Li2Mn3TeO8 in P63mc was studied in r2SCAN meta-GGA, where its magnetic moment equals 0.93 μB per atom.